Task: estimate the PBEsol on r2SCAN+rVV10 geometries result for Sr in place of Hf paired with a vacancy of O at the 180° domain wall on (010) in polar orthorhombic (Pca21) Hf0.5Zr0.5O2 (with the tetragonal pattern reversed and the polar layers in register, which is locally Pbca, cations ordered in planes that alternate along c, charge 0, defect at (0, 0, 0) and (0.25, -0.25, 0.25) of the non-polar parent's cell, 3-fold O site, one defect per 53 Å² of wall, wall moving with oxygen crossing the cation plane) (remark: not checked against measurements).
Answer: E_b (wall step through the defect, easier direction) 0.778 eV, energy barrier for the domain wall to step through the defect in the harder direction 0.960 eV, overall energy barrier for the domain wall to pass the defect, easier direction 0.848 eV, overall energy barrier for the domain wall to pass the defect, harder direction 0.960 eV and domain-wall propagation barrier in the absence of the defect, at equal wall area 0.729 eV

Q: What does r2SCAN+rVV10 give for C_N at the 180° (21-30) domain wall in wurtzite AlN (IDB* wall with kinks 2½ cells apart that move as it steps, under +4% biaxial strain transverse to the polar axis, one defect of charge -1 per 83 Å² of wall) (remark: not checked against measurements; uncorrected for its images' field, which can attract the wall)?
A: The E_b (wall step through the defect, easier direction) is 0.506 eV, the energy barrier for the domain wall to step through the defect in the harder direction is 0.508 eV, the overall energy barrier for the domain wall to pass the defect, easier direction is 0.728 eV and the overall energy barrier for the domain wall to pass the defect, harder direction is 0.740 eV.

Task: estimate the r2SCAN+rVV10 result for V_N at a (21-30) 180° domain wall in wurtzite AlN (IDB* wall with kinks 2½ cells apart that move as it steps, under +2% biaxial strain transverse to the polar axis, one defect of charge +1 per 82 Å² of wall) (remark: not checked against measurements; uncorrected for its images' field, which can attract the wall).
Answer: E_b (wall step through the defect, easier direction) 0.514 eV, energy barrier for the domain wall to step through the defect in the harder direction 0.515 eV, overall energy barrier for the domain wall to pass the defect, easier direction 1.027 eV and overall energy barrier for the domain wall to pass the defect, harder direction 1.055 eV

Task: estimate the HSE06 on r2SCAN+rVV10 geometries result for a hydrogen ion (H⁺, N–H bonded) at a wurtzite GaN 180° DW (wall plane (10-10)) (IDB* zigzag inversion boundary, net charge +1 on the defect, defect density on the wall 1 per 99 Å², wall moving as a whole flat front) (remark: not checked against measurements; uncorrected for its images' field, which can attract the wall).
Answer: E_b (wall step through the defect, easier direction) 2.712 eV, energy barrier for the domain wall to step through the defect in the harder direction 3.405 eV, overall energy barrier for the domain wall to pass the defect, easier direction 4.038 eV and overall energy barrier for the domain wall to pass the defect, harder direction 4.130 eV

Task: estimate the LDA on r2SCAN+rVV10 geometries result for a (100) 180° domain wall decorated with an oxygen vacancy in tetragonal PbTiO3 (strained to match SrTiO3 in a and b, defect carrying charge +2 at (0.5, 0, 0.5) in units of the non-polar parent's lattice vectors, sheet density of one defect per 65 Å² of wall, wall translated with a flat profile) (remark: not checked against measurements; uncorrected for its images' field, which can attract the wall; may not be converged with the cell's length).
Answer: E_b (wall step through the defect, easier direction) 0.473 eV, energy barrier for the domain wall to step through the defect in the harder direction 0.474 eV, overall energy barrier for the domain wall to pass the defect, easier direction 0.587 eV and overall energy barrier for the domain wall to pass the defect, harder direction 0.590 eV

Task: estimate the r2SCAN+rVV10 result for an O-site vacancy at the (010)-plane 180° domain wall in Pca2₁ orthorhombic Hf0.5Zr0.5O2 (DW with no tetragonal-mode reversal or polar-layer shift, alternating (001) cation planes, charge state 0, 3-coordinate O site at (0.25, 0.75, 0.25) of the nonpolar parent, 53 Å² of DW per defect, DW migration with O kept inside its cation tetrahedron) (remark: not checked against measurements).
Answer: E_b (wall step through the defect, easier direction) 0.027 eV, energy barrier for the domain wall to step through the defect in the harder direction 0.055 eV, overall energy barrier for the domain wall to pass the defect, easier direction 0.215 eV, overall energy barrier for the domain wall to pass the defect, harder direction 0.243 eV and domain-wall propagation barrier in the absence of the defect, at equal wall area 0.141 eV

Q: What does PBEsol on r2SCAN+rVV10 geometries give for Al on the Hf sublattice at the 180° domain boundary on (010) in polar orthorhombic HfO2 (Pca2_1, No. 29) (with the tetragonal pattern reversed and the polar layers in register, which is locally Pbca, at -2% biaxial strain across the polar axis, charge -1, defect at (0, 0, 0) of the non-polar parent's cell, one defect per 52 Å² of wall, wall moving with oxygen crossing the cation plane) (remark: not checked against measurements; uncorrected for its images' field, which can attract the wall)?
A: The E_b (wall step through the defect, easier direction) is 0.585 eV, the energy barrier for the domain wall to step through the defect in the harder direction is 0.757 eV, the overall energy barrier for the domain wall to pass the defect, easier direction is 0.899 eV and the overall energy barrier for the domain wall to pass the defect, harder direction is 0.907 eV.

Q: What does r2SCAN on r2SCAN+rVV10 geometries give for Ce in place of Hf at the 180° domain wall on (010) in polar orthorhombic (Pca21) Hf0.5Zr0.5O2 (with the tetragonal pattern reversed and the polar layers in register, which is locally Pbca, cations ordered in planes that alternate along c, charge 0, defect at (0, 0, 0) of the non-polar parent's cell, one defect per 53 Å² of wall, wall moving with oxygen crossing the cation plane) (remark: not checked against measurements)?
A: The E_b (wall step through the defect, easier direction) is 0.845 eV, the energy barrier for the domain wall to step through the defect in the harder direction is 0.897 eV, the overall energy barrier for the domain wall to pass the defect, easier direction is 0.879 eV, the overall energy barrier for the domain wall to pass the defect, harder direction is 0.897 eV and the domain-wall propagation barrier in the absence of the defect, at equal wall area is 0.774 eV.

Task: estimate the HSE06 on r2SCAN+rVV10 geometries result for Mg in place of Ti paired with a vacancy of O at the 180° domain wall on (100) in tetragonal PbTiO3 (with a and b clamped to SrTiO3, charge 0, defect at (0.5, 0.5, 0.5) and (0.5, 0.5, 0) of the non-polar parent's cell, one defect per 65 Å² of wall, wall moving held flat) (remark: not checked against measurements; the defect partly reverses its neighbours; may not be converged with the cell's length).
Answer: E_b (wall step through the defect, easier direction) 0.242 eV, energy barrier for the domain wall to step through the defect in the harder direction 0.245 eV, overall energy barrier for the domain wall to pass the defect, easier direction 0.541 eV and overall energy barrier for the domain wall to pass the defect, harder direction 0.752 eV

Task: estimate the r2SCAN+rVV10 result for Sc_Al at the 180° (21-30) domain wall in wurtzite AlN (IDB* wall with one kink per 2.5 unit cells, moving by kink propagation, q = 0, wall area per defect 82 Å²) (remark: not checked against measurements).
Answer: E_b (wall step through the defect, easier direction) 0.843 eV, energy barrier for the domain wall to step through the defect in the harder direction 0.855 eV, overall energy barrier for the domain wall to pass the defect, easier direction 1.116 eV, overall energy barrier for the domain wall to pass the defect, harder direction 1.178 eV and domain-wall propagation barrier in the absence of the defect, at equal wall area 1.025 eV

Task: estimate the PBEsol on r2SCAN+rVV10 geometries result for Zr_Ti substitutional defect at the 180° DW on (100) in tetragonal PbTiO3 (strained to match SrTiO3 in a and b, defect carrying charge 0 at (0.5, 0.5, 0.5) in units of the non-polar parent's lattice vectors, sheet density of one defect per 145 Å² of wall, wall translated with a flat profile) (remark: not checked against measurements).
Answer: E_b (wall step through the defect, easier direction) 0.616 eV, energy barrier for the domain wall to step through the defect in the harder direction 0.617 eV, overall energy barrier for the domain wall to pass the defect, easier direction 0.828 eV, overall energy barrier for the domain wall to pass the defect, harder direction 0.829 eV and domain-wall propagation barrier in the absence of the defect, at equal wall area 0.756 eV

Q: What does r2SCAN on r2SCAN+rVV10 geometries give for Sc substituting for Al paired with O substituting for N at the 180° domain wall on (21-30) in wurtzite AlN (an IDB* broken by a kink at every 2.5 cells, which steps forward by shifting these kinks along, carrying one defect of charge +1 on every 82 Å² of wall, placed at (0.333, 0.667, 0) and (0.333, 0.667, 0.5) in the cell of the non-polar parent) (remark: not checked against measurements; uncorrected for its images' field, which can attract the wall)?
A: The E_b (wall step through the defect, easier direction) is 0.629 eV, the energy barrier for the domain wall to step through the defect in the harder direction is 0.771 eV, the overall energy barrier for the domain wall to pass the defect, easier direction is 1.233 eV and the overall energy barrier for the domain wall to pass the defect, harder direction is 1.541 eV.

Q: What does PBEsol on r2SCAN+rVV10 geometries give for Ti on the Hf sublattice at the 180° domain boundary on (010) in polar orthorhombic HfO2 (Pca2_1, No. 29) (defect of charge 0 at (0, 0, 0) in paraelectric parent coordinates, one per 53 Å² of Pbca-like wall, tetragonal pattern inverted, polar layers unshifted, oxygen traversing the cation plane as the wall advances) (remark: not checked against measurements)?
A: The E_b (wall step through the defect, easier direction) is 0.694 eV, the energy barrier for the domain wall to step through the defect in the harder direction is 0.713 eV, the overall energy barrier for the domain wall to pass the defect, easier direction is 0.850 eV, the overall energy barrier for the domain wall to pass the defect, harder direction is 0.850 eV and the domain-wall propagation barrier in the absence of the defect, at equal wall area is 0.806 eV.

Task: estimate the r2SCAN+rVV10 result for Hf in place of Zr at the 180° domain wall on (010) in polar orthorhombic (Pca21) ZrO2 (with the tetragonal pattern reversed and the polar layers in register, which is locally Pbca, charge 0, defect at (0, 0, 0) of the non-polar parent's cell, one defect per 54 Å² of wall, wall moving with oxygen crossing the cation plane) (remark: not checked against measurements).
Answer: E_b (wall step through the defect, easier direction) 0.702 eV, energy barrier for the domain wall to step through the defect in the harder direction 0.709 eV, overall energy barrier for the domain wall to pass the defect, easier direction 0.705 eV, overall energy barrier for the domain wall to pass the defect, harder direction 0.709 eV and domain-wall propagation barrier in the absence of the defect, at equal wall area 0.656 eV

Q: What does HSE06 on r2SCAN+rVV10 geometries give for Sc_Ga at the 180° (21-30) domain wall in wurtzite GaN (IDB* wall with one kink per 2.5 unit cells, moving by kink propagation, q = 0, wall area per defect 87 Å²) (remark: not checked against measurements)?
A: The E_b (wall step through the defect, easier direction) is 0.948 eV, the energy barrier for the domain wall to step through the defect in the harder direction is 0.953 eV, the overall energy barrier for the domain wall to pass the defect, easier direction is 1.250 eV, the overall energy barrier for the domain wall to pass the defect, harder direction is 1.281 eV and the domain-wall propagation barrier in the absence of the defect, at equal wall area is 1.137 eV.

Q: What does r2SCAN on r2SCAN+rVV10 geometries give for N in place of O at the 180° domain wall on (110) in polar orthorhombic (Pca21) Hf0.5Zr0.5O2 (with the tetragonal pattern reversed and the polar layers in register, cations ordered in planes that alternate along c, charge -1, defect at (0.25, 0.75, 0.25) of the non-polar parent's cell, 3-fold O site, one defect per 74 Å² of wall, wall moving with oxygen crossing the cation plane) (remark: not checked against measurements; depends on the cell's width; uncorrected for its images' field, which can attract the wall)?
A: The E_b (wall step through the defect, easier direction) is 0.237 eV, the energy barrier for the domain wall to step through the defect in the harder direction is 0.362 eV, the overall energy barrier for the domain wall to pass the defect, easier direction is 0.387 eV and the overall energy barrier for the domain wall to pass the defect, harder direction is 0.388 eV.

Task: estimate the LDA on r2SCAN+rVV10 geometries result for a proton sitting on O at the 180° domain wall parallel to (010) in the polar orthorhombic Pca2₁ phase of Hf0.5Zr0.5O2 (opposite sign of tetragonal distortion in the two domains, no polar-layer offset, local Pbca structure, cations layered along [001], defect of charge +1 at fractional coordinates (0.25, 0.75, 0.25) of the paraelectric parent, 3-coordinated oxygen site, wall area 53 Å² per defect, oxygen crosses the cation plane as the wall moves) (remark: not checked against measurements; uncorrected for its images' field, which can attract the wall).
Answer: E_b (wall step through the defect, easier direction) 0.730 eV, energy barrier for the domain wall to step through the defect in the harder direction 0.775 eV, overall energy barrier for the domain wall to pass the defect, easier direction 0.846 eV and overall energy barrier for the domain wall to pass the defect, harder direction 0.863 eV

Task: estimate the HSE06 on r2SCAN+rVV10 geometries result for an O-site vacancy at the (100)-plane 180° domain wall in Pca2₁ orthorhombic HfO2 (4-coordinate O site, defect at (0.25, 0.25, 0.25) of the nonpolar prototype cell, charge state +2, one per 51 Å² of a wall that preserves the tetragonal pattern and polar-layer registry and moves with each O staying in its cation tetrahedron) (remark: not checked against measurements; the fixed cell favours places midway through a step; depends on the cell's width; uncorrected for its images' field, which can attract the wall).
Answer: E_b (wall step through the defect, easier direction) 0.045 eV, energy barrier for the domain wall to step through the defect in the harder direction 0.296 eV, overall energy barrier for the domain wall to pass the defect, easier direction 0.627 eV and overall energy barrier for the domain wall to pass the defect, harder direction 0.644 eV

Task: estimate the HSE06 on r2SCAN+rVV10 geometries result for Y_Ga at the 180° (21-30) domain wall in wurtzite GaN (IDB* wall with one kink per 2.5 unit cells, moving by kink propagation, q = 0, wall area per defect 87 Å²) (remark: not checked against measurements).
Answer: E_b (wall step through the defect, easier direction) 0.854 eV, energy barrier for the domain wall to step through the defect in the harder direction 0.869 eV, overall energy barrier for the domain wall to pass the defect, easier direction 1.285 eV, overall energy barrier for the domain wall to pass the defect, harder direction 1.369 eV and domain-wall propagation barrier in the absence of the defect, at equal wall area 1.137 eV

Q: What does r2SCAN on r2SCAN+rVV10 geometries give for the Ag-on-Li substitutional defect at the 180° ferroelectric domain wall parallel to (11-20) in R3c LiNbO3 (Y-wall, charge state 0, defect site (0.25, 0.25, 0.25) in rhombohedral coordinates of the non-polar reference structure, 82 Å² wall area per defect) (remark: not checked against measurements)?
A: The E_b (wall step through the defect, easier direction) is 0.065 eV, the energy barrier for the domain wall to step through the defect in the harder direction is 0.161 eV, the overall energy barrier for the domain wall to pass the defect, easier direction is 0.314 eV, the overall energy barrier for the domain wall to pass the defect, harder direction is 0.315 eV and the domain-wall propagation barrier in the absence of the defect, at equal wall area is 0.214 eV.

Task: estimate the PBEsol on r2SCAN+rVV10 geometries result for Mg_Ga at the 180° (21-30) domain wall in wurtzite GaN (IDB* wall with one kink per 2.5 unit cells, moving by kink propagation, q = -1, wall area per defect 87 Å²) (remark: not checked against measurements; uncorrected for its images' field, which can attract the wall).
Answer: E_b (wall step through the defect, easier direction) 1.014 eV, energy barrier for the domain wall to step through the defect in the harder direction 1.018 eV, overall energy barrier for the domain wall to pass the defect, easier direction 1.181 eV and overall energy barrier for the domain wall to pass the defect, harder direction 1.238 eV

Q: What does r2SCAN+rVV10 give for Si in place of Al at the 180° domain wall on (10-10) in wurtzite AlN (the zigzag inversion boundary IDB*, at -2% biaxial strain across the polar axis, charge +1, one defect per 92 Å² of wall, wall moving held flat) (remark: not checked against measurements; uncorrected for its images' field, which can attract the wall)?
A: The E_b (wall step through the defect, easier direction) is 4.272 eV, the energy barrier for the domain wall to step through the defect in the harder direction is 4.397 eV, the overall energy barrier for the domain wall to pass the defect, easier direction is 4.285 eV and the overall energy barrier for the domain wall to pass the defect, harder direction is 4.397 eV.

Task: estimate the LDA on r2SCAN+rVV10 geometries result for P_N at the 180° (11-20) domain wall in wurtzite AlN ((11-20) armchair IDB, defect in the 0 charge state, 107 Å² of wall per defect, wall constrained to stay flat while moving) (remark: not checked against measurements).
Answer: E_b (wall step through the defect, easier direction) 1.727 eV, energy barrier for the domain wall to step through the defect in the harder direction 1.727 eV, overall energy barrier for the domain wall to pass the defect, easier direction 2.115 eV, overall energy barrier for the domain wall to pass the defect, harder direction 2.115 eV and domain-wall propagation barrier in the absence of the defect, at equal wall area 1.946 eV

Q: What does r2SCAN on r2SCAN+rVV10 geometries give for B_Al at the 180° (21-30) domain wall in wurtzite AlN (IDB* wall with kinks 2½ cells apart that move as it steps, under +4% biaxial strain transverse to the polar axis, one defect of charge 0 per 83 Å² of wall) (remark: not checked against measurements)?
A: The E_b (wall step through the defect, easier direction) is 0.698 eV, the energy barrier for the domain wall to step through the defect in the harder direction is 0.730 eV, the overall energy barrier for the domain wall to pass the defect, easier direction is 0.935 eV, the overall energy barrier for the domain wall to pass the defect, harder direction is 0.935 eV and the domain-wall propagation barrier in the absence of the defect, at equal wall area is 0.678 eV.

Q: What does LDA on r2SCAN+rVV10 geometries give for Y on the Hf sublattice at the 180° domain boundary on (100) in polar orthorhombic HfO2 (Pca2_1, No. 29) (no sign change of the tetragonal X_2⁻ mode, polar layers in register, net charge -1, defect at fractional position (0.5, 0, 0.5) of the nonpolar parent, wall area 51 Å² per defect, wall migration by the shift-inside path (O stays in its cation tetrahedron)) (remark: not checked against measurements; the fixed cell favours places midway through a step; depends on the cell's width; uncorrected for its images' field, which can attract the wall)?
A: The E_b (wall step through the defect, easier direction) is 0.262 eV, the energy barrier for the domain wall to step through the defect in the harder direction is 0.265 eV, the overall energy barrier for the domain wall to pass the defect, easier direction is 0.354 eV and the overall energy barrier for the domain wall to pass the defect, harder direction is 0.356 eV.

Q: What does LDA on r2SCAN+rVV10 geometries give for a vacancy of N at the 180° domain wall on (10-10) in wurtzite GaN (the zigzag inversion boundary IDB*, charge +1, one defect per 99 Å² of wall, wall moving held flat) (remark: not checked against measurements; uncorrected for its images' field, which can attract the wall)?
A: The E_b (wall step through the defect, easier direction) is 2.945 eV, the energy barrier for the domain wall to step through the defect in the harder direction is 3.137 eV, the overall energy barrier for the domain wall to pass the defect, easier direction is 3.710 eV and the overall energy barrier for the domain wall to pass the defect, harder direction is 3.715 eV.

Task: estimate the r2SCAN+rVV10 result for Y in place of Hf at the 180° domain wall on (010) in polar orthorhombic (Pca21) Hf0.5Zr0.5O2 (with the tetragonal pattern reversed and the polar layers in register, which is locally Pbca, cations ordered in planes that alternate along c, charge -1, defect at (0, 0, 0) of the non-polar parent's cell, one defect per 53 Å² of wall, wall moving with oxygen crossing the cation plane) (remark: not checked against measurements; uncorrected for its images' field, which can attract the wall).
Answer: E_b (wall step through the defect, easier direction) 0.825 eV, energy barrier for the domain wall to step through the defect in the harder direction 0.867 eV, overall energy barrier for the domain wall to pass the defect, easier direction 0.825 eV and overall energy barrier for the domain wall to pass the defect, harder direction 0.867 eV

Task: estimate the r2SCAN on r2SCAN+rVV10 geometries result for Gd in place of Ga at the 180° domain wall on (10-10) in wurtzite GaN (the zigzag inversion boundary IDB*, charge 0, one defect per 99 Å² of wall, wall moving held flat) (remark: not checked against measurements).
Answer: E_b (wall step through the defect, easier direction) 3.389 eV, energy barrier for the domain wall to step through the defect in the harder direction 3.598 eV, overall energy barrier for the domain wall to pass the defect, easier direction 3.530 eV, overall energy barrier for the domain wall to pass the defect, harder direction 3.598 eV and domain-wall propagation barrier in the absence of the defect, at equal wall area 3.418 eV

Task: estimate the PBEsol on r2SCAN+rVV10 geometries result for Li in place of Al at the 180° domain wall on (11-20) in wurtzite AlN (the armchair inversion boundary, charge -2, one defect per 107 Å² of wall, wall moving held flat) (remark: not checked against measurements; uncorrected for its images' field, which can attract the wall).
Answer: E_b (wall step through the defect, easier direction) 1.556 eV, energy barrier for the domain wall to step through the defect in the harder direction 1.556 eV, overall energy barrier for the domain wall to pass the defect, easier direction 2.005 eV and overall energy barrier for the domain wall to pass the defect, harder direction 2.005 eV

Task: estimate the r2SCAN on r2SCAN+rVV10 geometries result for Fe_Ti substitutional defect at the 180° DW on (100) in tetragonal PbTiO3 (strained to match SrTiO3 in a and b, defect carrying charge -1 at (0.5, 0.5, 0.5) in units of the non-polar parent's lattice vectors, sheet density of one defect per 65 Å² of wall, wall translated with a flat profile) (remark: not checked against measurements; uncorrected for its images' field, which can attract the wall).
Answer: E_b (wall step through the defect, easier direction) 0.227 eV, energy barrier for the domain wall to step through the defect in the harder direction 0.229 eV, overall energy barrier for the domain wall to pass the defect, easier direction 0.394 eV and overall energy barrier for the domain wall to pass the defect, harder direction 0.394 eV

Task: estimate the HSE06 on r2SCAN+rVV10 geometries result for Ta in place of Hf paired with N in place of O at the 180° domain wall on (010) in polar orthorhombic (Pca21) HfO2 (for a complex in the 0 charge state at (0, 0, 0) and (0.25, -0.25, -0.25) of the nonpolar parent cell, one per 53 Å² of wall, 3-fold oxygen site, tetragonal distortion inverted, polar layers in registry, Pbca-like wall advancing as O moves through the cation plane) (remark: not checked against measurements).
Answer: E_b (wall step through the defect, easier direction) 0.966 eV, energy barrier for the domain wall to step through the defect in the harder direction 1.358 eV, overall energy barrier for the domain wall to pass the defect, easier direction 0.966 eV, overall energy barrier for the domain wall to pass the defect, harder direction 1.399 eV and domain-wall propagation barrier in the absence of the defect, at equal wall area 0.930 eV

Q: What does r2SCAN on r2SCAN+rVV10 geometries give for Gd on the Hf sublattice at the 180° domain boundary on (100) in polar orthorhombic HfO2 (Pca2_1, No. 29) (with the tetragonal pattern reversed and the polar layers in register, charge -1, defect at (0, 0, 0) of the non-polar parent's cell, one defect per 51 Å² of wall, wall moving with oxygen crossing the cation plane) (remark: not checked against measurements; uncorrected for its images' field, which can attract the wall)?
A: The E_b (wall step through the defect, easier direction) is 0.030 eV, the energy barrier for the domain wall to step through the defect in the harder direction is 0.258 eV, the overall energy barrier for the domain wall to pass the defect, easier direction is 0.346 eV and the overall energy barrier for the domain wall to pass the defect, harder direction is 0.347 eV.